Calculated properties

Calculations on an adsorbed Mo monomer on Ir(111) stretched biaxially by 3% with PBEsol (remark: not checked against measurements) yield a lowest-barrier direction's hop activation energy of 0.643 eV. With r²SCAN+rVV10, we obtain for N2H4/C54-TiSi2(001), clean surface (molecular adsorption, coverage 0.64 nm⁻²) (remark: the thin slab distorts; the surface is metastable, as it has a lower form) a net QTAIM charge of the adsorbate of 0.02 e and a ΔΦ of -0.18 eV. With r²SCAN on r²SCAN+rVV10 geometries, we obtain for Al_Hf at the 180° domain wall on (100) in polar orthorhombic HfO2 (space group Pca2_1) (with the tetragonal pattern reversed and the polar layers in register, charge -1, defect at (0, 0, 0) of the non-polar parent's cell, one defect per 51 Å² of wall) (remark: not checked against measurements; uncorrected for its images' field, which can attract the wall) a defect energy offset between the two domains, magnitude of 0.006 eV. Calculations on C2H6 adsorbed on silicon (100)-(2×1) terminated with one Cl per dimer atom (molecular adsorption, coverage 0.85 nm⁻²) with ωB97M-V//r²SCAN+rVV10 (remark: not checked against measurements) yield an E_ads (negative for stable adsorption) of -0.19 eV. Calculations on the H-loss channel forming SiHFCl⁻ in DEA to gaseous SiH2FCl with B2GP-PLYP-D3(BJ)//ωB97X-D3(BJ) (remark: not checked against measurements) yield an Eth (thermochemical, 0 K) of 1.94 eV. Calculations on a single gas-phase pair of neutral Si and Y atoms (lowest state found, impact parameter b = 0, vs. Ecm) with scalar-relativistic PBE0 (remark: not checked against measurements) yield a distance of closest approach at 1 eV of 1.868 Å, a distance of closest approach at 3 eV of 1.762 Å, a distance of closest approach at 10 eV of 1.552 Å, a distance of closest approach at 30 eV of 1.311 Å, a distance of closest approach at 100 eV of 1.029 Å and a distance of closest approach at 300 eV of 0.752 Å. Calculations on F occupying the oxygen site in amorphous 1:4:1 In-Ga-Zn oxide (site: O, original neighbors: Zn 1.96 Å, Zn 1.98 Å, Ga 2.02 Å, In 2.17 Å) with DD-PBE0 (remark: a learned potential made the glass; not checked against measurements; one site in one model) yield a reaction energy ΔE for V_O (charge 0) + ½F2 → filled site (charge +1) with EF at the conduction band minimum (negative if favourable) of -4.01 eV and a reaction energy ΔE for V_O (charge +2) + ½F2 → filled site (charge +1) with EF at the conduction band minimum (negative if favourable) of -5.33 eV. Calculations on the gas-phase dissociative electron attachment e⁻ + Ge(OH)(hfac) → Ge(hfac) + OH⁻ (hfac: hexafluoroacetylacetonato) with PBE0-D3(BJ)//ωB97X-D3(BJ) (remark: not checked against measurements) yield an Eth (thermochemical, 0 K) of 2.06 eV. Calculations on a slab model of the antipolar orthorhombic Pbca Hf0.5Zr0.5O2 (001) surface (free-standing, 6 cation layers) (bare slab with cations ordered in alternating Hf and Zr planes, Miller indices for a 10.0 × 5.2 × 5.1 Å cell) with r²SCAN+rVV10 (remark: not checked against measurements) yield a ⟨d_bond⟩ in cation layer 1 from the surface (both faces averaged) of 2.058 Å, a ⟨d_bond⟩ in cation layer 2 from the surface (both faces averaged) of 2.140 Å and a ⟨d_bond⟩ in cation layer 3 from the surface (both faces averaged) of 2.142 Å. With PBEsol + Boltzmann transport with a constant mean free path, we obtain for LuAg2 in #139 (r2SCAN lattice parameters and atomic positions) (remark: not checked against measurements) a three-axis average of the transverse orbital MR at a field-mean free path product of 100 T nm of 0.93 %, a three-axis average of the transverse orbital MR at a field-mean free path product of 1000 T nm of 22 %, a relative resistivity change from orbital motion in a longitudinal magnetic field, averaged over three axes at Bℓ = 100 T nm of 0.30 % and a relative resistivity change from orbital motion in a longitudinal magnetic field, averaged over three axes at Bℓ = 1000 T nm of 12 %. Calculations on C in place of one N atom in the top plane of the TiN(100) surface with BEEF-vdW on rescaled rev-vdW-DF2 geometries (remark: the same calculation in rev-vdW-DF2 missed its lab check on pure metals; run without spin, though it may be magnetic) yield a substitution energy (C taken from gaseous CH4 minus 2 H2, N returned to gaseous NH3 minus 3/2 H2) of 2.00 eV and a solute segregation energy (zero at the corresponding site 4.3 Å deep, negative where this site is more stable) of 0.25 eV. Calculations on hydrogen interstitial in a-In2O3 (averaged over sites) with HSE06 (remark: a learned potential made the glass; not checked against measurements) yield a lowest single-hop barrier for proton transfer to another O, charge +1 of 0.59 eV. Calculations on gaseous Ru(allyl)(CO)2⁺ (singlet, cation of: (allyl)dicarbonylruthenium) with ωB97X-D3(BJ) yield a ZPE of 2.427 eV. Calculations on a single Si adatom on C49 HfSi2(001) with mixed Hf/Si termination (unreconstructed) with RPBE (remark: not checked against measurements; this ideal face wouldn't be stable in equilibrium) yield an effective formation energy (stoichiometric bulk reference, 300 °C) of -0.58 eV. Calculations on the reaction NH* → H* + N* on Ru(0001) precovered with 9.8 NH per nm² (1.02 nm² cell) with harmonic transition-state theory on RPBE//rev-vdW-DF2 (remark: the layer rearranges into a higher form than its reference, and a lower one may exist) yield a log₁₀ of the forward rate constant kf (s⁻¹) at 200 °C of 2.5, a log₁₀ of the forward rate constant kf (s⁻¹) at 300 °C of 4.4, a log₁₀ of the forward rate constant kf (s⁻¹) at 400 °C of 5.8 and a common logarithm of the rate constant of the back reaction in s⁻¹ per site, at 300 °C and unit coverages of 6.9. Calculations on wurtzite ZnO with Mg on 50% of the cation sites ((0001) film at +3% biaxial strain, one quasi-random Zn24Mg24O48 cell) with PBEsol (remark: not checked against measurements) yield a static dielectric constant in the c-plane, strain-clamped of 7.64 and a static dielectric constant along c at fixed strain of 10.17.